First-principles data

Formula & Space group & System & Functional & Remark & Result \\
\hline
B4 ZnO & - & arsenic incorporated on the oxygen sublattice, charge -1, defect conc. 1E20 cm-3, w/o free-carrier scattering & HSE06 (partly with r2SCAN force constants) + T-matrix and Boltzmann transport & the same calculation in r2SCAN missed its lab check on dopants that give free carriers; the longest shear waves are probably too slow & average inverse relaxation time for phonon-defect scattering at 0.5 THz (mass term only) 0.0088 ns⁻¹; average inverse relaxation time for phonon-defect scattering at 1 THz (mass term only) 0.14 ns⁻¹ \\
beta-Si₃N₄ & P6₃/m, hexagonal & sulfur incorporated on the nitrogen sublattice, +1 charged defects on the threefold-axis N site (2c), 1×10^20 per cm³, phonon scattering by free carriers not included & PBEsol (partly with r2SCAN force constants) + T-matrix and Boltzmann transport & the same calculation in r2SCAN missed its lab check on dopants that give free carriers; this method makes the pure crystal's conductivity far too high & average inverse relaxation time for phonon-defect scattering at 2 THz (mass term only) 0.068 ns⁻¹; average inverse relaxation time for phonon-defect scattering at 3 THz (mass term only) 0.44 ns⁻¹; average inverse relaxation time for phonon-defect scattering at 4 THz (mass term only) 1.0 ns⁻¹; average inverse relaxation time for phonon-defect scattering at 6 THz (mass term only) 14 ns⁻¹; average inverse relaxation time for phonon-defect scattering at 8 THz (mass term only) 39 ns⁻¹; average inverse relaxation time for phonon-defect scattering at 12 THz (mass term only) 27 ns⁻¹ \\
bixbyite In2O3 & Ia-3 & Zn on In's site, C2-symmetric In site, charge -1, no free-carrier scattering, 1e20 defects/cm³ & PBEsol (partly with r2SCAN force constants) + T-matrix and Boltzmann transport & the same calculation in r2SCAN missed its lab check on dopants that give free carriers & average inverse relaxation time for phonon-defect scattering at 0.5 THz (mass term only) 0.0031 ns⁻¹; average inverse relaxation time for phonon-defect scattering at 1 THz (mass term only) 0.049 ns⁻¹; average inverse relaxation time for phonon-defect scattering at 1.5 THz (mass term only) 0.24 ns⁻¹; average inverse relaxation time for phonon-defect scattering at 2 THz (mass term only) 0.80 ns⁻¹; average inverse relaxation time for phonon-defect scattering at 3 THz (mass term only) 4.5 ns⁻¹; average inverse relaxation time for phonon-defect scattering at 4 THz (mass term only) 18 ns⁻¹ \\
c-BAs & - & titanium incorporated on the boron sublattice, neutral charge state, 1 unpaired electron, off-site Ti, resembling a vacancy–interstitial pair, defect concentration 1 × 10²⁰ cm⁻³ & PBEsol (partly with r2SCAN force constants) + T-matrix and Boltzmann transport & the same calculation in r2SCAN missed its lab check; leaves out scattering by the defect's spin or reorientation; rough, as its electronic state depends on the k-points; sensitive to a small gap between the defect's levels & average inverse relaxation time for phonon-defect scattering at 1.5 THz (mass term only) 0.066 ns⁻¹; average inverse relaxation time for phonon-defect scattering at 2 THz (mass term only) 0.23 ns⁻¹; average inverse relaxation time for phonon-defect scattering at 3 THz (mass term only) 1.8 ns⁻¹; average inverse relaxation time for phonon-defect scattering at 4 THz (mass term only) 12 ns⁻¹; average inverse relaxation time for phonon-defect scattering at 6 THz (mass term only) 9.6 ns⁻¹; average inverse relaxation time for phonon-defect scattering at 8 THz (mass term only) 3.4 ns⁻¹ \\
zinc blende GaP & F-43m, cubic & arsenic incorporated on the phosphorus sublattice, N_defect = 1E+20 cm-3, zero defect charge & PBEsol (partly with r2SCAN force constants) + T-matrix and Boltzmann transport & the same calculation in r2SCAN missed its lab check & average inverse relaxation time for phonon-defect scattering at 0.5 THz (mass term only) 0.0045 ns⁻¹; average inverse relaxation time for phonon-defect scattering at 1 THz (mass term only) 0.085 ns⁻¹; average inverse relaxation time for phonon-defect scattering at 1.5 THz (mass term only) 0.62 ns⁻¹; average inverse relaxation time for phonon-defect scattering at 2 THz (mass term only) 4.1 ns⁻¹; average inverse relaxation time for phonon-defect scattering at 3 THz (mass term only) 12 ns⁻¹ \\
monoclinic HfO2 & P21/c & P on Hf's site, charge -1, P relaxed off the site, no free-carrier scattering, 1e20 defects/cm³ & PBEsol (partly with r2SCAN force constants) + T-matrix and Boltzmann transport & the same calculation in r2SCAN missed its lab check on dopants that give free carriers; the host's anharmonic force constants fit less well than usual & average inverse relaxation time for phonon-defect scattering at 1.5 THz (mass term only) 0.73 ns⁻¹; average inverse relaxation time for phonon-defect scattering at 2 THz (mass term only) 2.2 ns⁻¹; average inverse relaxation time for phonon-defect scattering at 3 THz (mass term only) 12 ns⁻¹; average inverse relaxation time for phonon-defect scattering at 4 THz (mass term only) 37 ns⁻¹; average inverse relaxation time for phonon-defect scattering at 6 THz (mass term only) 51 ns⁻¹; average inverse relaxation time for phonon-defect scattering at 8 THz (mass term only) 21 ns⁻¹ \\
zinc blende BN & - & fluorine incorporated on the nitrogen sublattice, q = +1, S = 1/2, n_def = 1 × 10²⁰ cm⁻³, no scattering by free electrons or holes & HSE06 (partly with r2SCAN force constants) + T-matrix and Boltzmann transport & the same calculation in r2SCAN missed its lab check on dopants that give free carriers; leaves out scattering by the defect's spin or reorientation; from a small supercell, whose images affect the defect strongly; rough, as an atom is too loosely held to be harmonic; rough, as its distortion may be an artifact of one k-point & average inverse relaxation time for phonon-defect scattering at 3 THz (mass term only) 0.0034 ns⁻¹; average inverse relaxation time for phonon-defect scattering at 4 THz (mass term only) 0.011 ns⁻¹; average inverse relaxation time for phonon-defect scattering at 6 THz (mass term only) 0.062 ns⁻¹; average inverse relaxation time for phonon-defect scattering at 8 THz (mass term only) 0.22 ns⁻¹; average inverse relaxation time for phonon-defect scattering at 12 THz (mass term only) 1.7 ns⁻¹; average inverse relaxation time for phonon-defect scattering at 16 THz (mass term only) 8.7 ns⁻¹ \\
zinc blende Ge₀.₅Si₀.₅ & - & rhenium incorporated on the silicon sublattice, ordered model, q = -1, n_def = 1×10²⁰ cm⁻³, without phonon-carrier scattering & r2SCAN + T-matrix and Boltzmann transport & this method missed its lab check on dopants that give free carriers; the real, disordered material conducts heat much less well & average inverse relaxation time for phonon-defect scattering at 0.5 THz (mass term only) 0.049 ns⁻¹; average inverse relaxation time for phonon-defect scattering at 1 THz (mass term only) 1.1 ns⁻¹; average inverse relaxation time for phonon-defect scattering at 1.5 THz (mass term only) 11 ns⁻¹; average inverse relaxation time for phonon-defect scattering at 2 THz (mass term only) 150 ns⁻¹; average inverse relaxation time for phonon-defect scattering at 3 THz (mass term only) 56 ns⁻¹; average inverse relaxation time for phonon-defect scattering at 4 THz (mass term only) 37 ns⁻¹ \\
C & Fd-3m, cubic & rhodium on a lattice site, charge +1, defect conc. 1E20 cm-3, w/o free-carrier scattering & r2SCAN + T-matrix and Boltzmann transport & this method missed its lab check on dopants that give free carriers & average inverse relaxation time for phonon-defect scattering at 4 THz (mass term only) 4.1 ns⁻¹; average inverse relaxation time for phonon-defect scattering at 6 THz (mass term only) 54 ns⁻¹; average inverse relaxation time for phonon-defect scattering at 8 THz (mass term only) 790 ns⁻¹; average inverse relaxation time for phonon-defect scattering at 12 THz (mass term only) 130 ns⁻¹; average inverse relaxation time for phonon-defect scattering at 16 THz (mass term only) 63 ns⁻¹; average inverse relaxation time for phonon-defect scattering at 24 THz (mass term only) 76 ns⁻¹ \\
diamond cubic Si & - & fluorine on a lattice site, 1×10²⁰ cm⁻³ defects in the +1 charge state, F displaced from the lattice site on relaxation, without phonon–carrier scattering & PBEsol (partly with r2SCAN force constants) + T-matrix and Boltzmann transport & the same calculation in r2SCAN missed its lab check on dopants that give free carriers; from a small supercell, whose images affect the defect strongly; rough, as an atom is too loosely held to be harmonic & average inverse relaxation time for phonon-defect scattering at 1 THz (mass term only) 0.0033 ns⁻¹; average inverse relaxation time for phonon-defect scattering at 1.5 THz (mass term only) 0.018 ns⁻¹; average inverse relaxation time for phonon-defect scattering at 2 THz (mass term only) 0.063 ns⁻¹; average inverse relaxation time for phonon-defect scattering at 3 THz (mass term only) 0.69 ns⁻¹; average inverse relaxation time for phonon-defect scattering at 4 THz (mass term only) 3.9 ns⁻¹; average inverse relaxation time for phonon-defect scattering at 6 THz (mass term only) 8.4 ns⁻¹ \\
beta-Ga₂O₃ & - & zirconium incorporated on the gallium sublattice, octahedral Ga site, +1 charge state, free-carrier scattering neglected, defect concentration 1×10²⁰ cm⁻³ & PBEsol (partly with r2SCAN force constants) + T-matrix and Boltzmann transport & the same calculation in r2SCAN missed its lab check on dopants that give free carriers & average inverse relaxation time for phonon-defect scattering at 1.5 THz (mass term only) 0.052 ns⁻¹; average inverse relaxation time for phonon-defect scattering at 2 THz (mass term only) 0.22 ns⁻¹; average inverse relaxation time for phonon-defect scattering at 3 THz (mass term only) 1.6 ns⁻¹; average inverse relaxation time for phonon-defect scattering at 4 THz (mass term only) 6.8 ns⁻¹; average inverse relaxation time for phonon-defect scattering at 6 THz (mass term only) 3.8 ns⁻¹ \\
zinc blende AlP & - & hydrogen incorporated on the phosphorus sublattice, charge state 0, off-center H resembling a vacancy-interstitial pair, defect density 1e20 cm⁻³ & r2SCAN + T-matrix and Boltzmann transport & this method missed its lab check & average inverse relaxation time for phonon-defect scattering at 1 THz (mass term only) 0.039 ns⁻¹; average inverse relaxation time for phonon-defect scattering at 1.5 THz (mass term only) 0.20 ns⁻¹; average inverse relaxation time for phonon-defect scattering at 2 THz (mass term only) 0.64 ns⁻¹; average inverse relaxation time for phonon-defect scattering at 3 THz (mass term only) 3.6 ns⁻¹; average inverse relaxation time for phonon-defect scattering at 4 THz (mass term only) 15 ns⁻¹; average inverse relaxation time for phonon-defect scattering at 6 THz (mass term only) 56 ns⁻¹ \\
wurtzite AlN & P63mc & Re on Al's site, neutral, 1e20 defects/cm³ & r2SCAN + T-matrix and Boltzmann transport & this method missed its lab check & average inverse relaxation time for phonon-defect scattering at 2 THz (mass term only) 7.4 ns⁻¹; average inverse relaxation time for phonon-defect scattering at 3 THz (mass term only) 130 ns⁻¹; average inverse relaxation time for phonon-defect scattering at 4 THz (mass term only) 550 ns⁻¹; average inverse relaxation time for phonon-defect scattering at 6 THz (mass term only) 88 ns⁻¹; average inverse relaxation time for phonon-defect scattering at 8 THz (mass term only) 56 ns⁻¹; average inverse relaxation time for phonon-defect scattering at 12 THz (mass term only) 76 ns⁻¹ \\
4H-SiC & P63mc & Er on C's site, 4H polytype, quasi-cubic (k) C site, charge +2, 1 unpaired electron, Er relaxed off the site, no free-carrier scattering, 1e20 defects/cm³ & r2SCAN + T-matrix and Boltzmann transport & this method missed its lab check on dopants that give free carriers; leaves out scattering by the defect's spin or reorientation & average inverse relaxation time for phonon-defect scattering at 2 THz (mass term only) 3.3 ns⁻¹; average inverse relaxation time for phonon-defect scattering at 3 THz (mass term only) 36 ns⁻¹; average inverse relaxation time for phonon-defect scattering at 4 THz (mass term only) 480 ns⁻¹; average inverse relaxation time for phonon-defect scattering at 6 THz (mass term only) 170 ns⁻¹; average inverse relaxation time for phonon-defect scattering at 8 THz (mass term only) 66 ns⁻¹; average inverse relaxation time for phonon-defect scattering at 12 THz (mass term only) 79 ns⁻¹ \\
ZnInGaO₄ & R3m, rhombohedral & phosphorus incorporated on the oxygen sublattice, ordered crystal model, O site in a 3 Ga/1 Zn coordination shell, off-centre relaxation of P, defect charge q = +1, N_def = 1×10^20 cm^-3, phonon-electron scattering omitted & r2SCAN + T-matrix and Boltzmann transport & this method missed its lab check on dopants that give free carriers; the real, disordered material conducts heat much less well & average inverse relaxation time for phonon-defect scattering at 0.5 THz (mass term only) 0.00026 ns⁻¹; average inverse relaxation time for phonon-defect scattering at 1 THz (mass term only) 0.0041 ns⁻¹; average inverse relaxation time for phonon-defect scattering at 1.5 THz (mass term only) 0.021 ns⁻¹; average inverse relaxation time for phonon-defect scattering at 2 THz (mass term only) 0.059 ns⁻¹; average inverse relaxation time for phonon-defect scattering at 3 THz (mass term only) 0.31 ns⁻¹; average inverse relaxation time for phonon-defect scattering at 4 THz (mass term only) 1.2 ns⁻¹ \\
wurtzite BeO & - & carbon incorporated on the beryllium sublattice, 1E20 defects/cm3 of charge -4, C shifted off its lattice site (interstitial-like, adjacent vacancy), phonon scattering by carriers not included & HSE06 (partly with r2SCAN force constants) + T-matrix and Boltzmann transport & the same calculation in r2SCAN missed its lab check on dopants that give free carriers & average inverse relaxation time for phonon-defect scattering at 3 THz (mass term only) 0.0052 ns⁻¹; average inverse relaxation time for phonon-defect scattering at 4 THz (mass term only) 0.017 ns⁻¹; average inverse relaxation time for phonon-defect scattering at 6 THz (mass term only) 0.097 ns⁻¹; average inverse relaxation time for phonon-defect scattering at 8 THz (mass term only) 0.38 ns⁻¹; average inverse relaxation time for phonon-defect scattering at 12 THz (mass term only) 3.1 ns⁻¹; average inverse relaxation time for phonon-defect scattering at 16 THz (mass term only) 3.2 ns⁻¹ \\